Compound  Space group  Theory  Result  observed
Cs₂TeCl₄Br₂  I4/mmm  PBEsol  static εr 8  -
Cd₃Zn₃S₂Se₄  P3m1  PBEsol  bulk modulus B0 61 GPa  -
Ti₂CuAl₂  R3m  BEEF-vdW  density of states within about 0.2 eV of the Fermi energy 0.811 states/eV per atom  -
CuTa2O6  Cmmm  HSE06  theoretical band gap 2.9 eV  CuTa2O6 (phase not stated): band gap 2.4 eV (approximate)
Co4Rh5Zn  P4/mmm  MACE-MPA-0 (machine-learned potential)  elastic modulus C44 127.4 GPa; Poisson's ratio νH in the Hill approximation 0.295; isotropic aggregate VP 5.688 km s⁻¹; transverse wave speed cT in a polycrystalline solid 3.065 km s⁻¹; θD from elastic constants 432.1 K  -
Ga₇Bi₂  P3̄1m  r²SCAN  ΔHf 0.2 eV atom⁻¹  -
W2VO6  P42/mnm  HSE06  theoretical band gap 0.0 eV  -
ScTaMoIr  F4̄3m  SCAN  density of states within about 0.2 eV of the Fermi energy 0.971 states/eV per atom; Fermi-surface average of vF 3.380 10⁵ m/s  -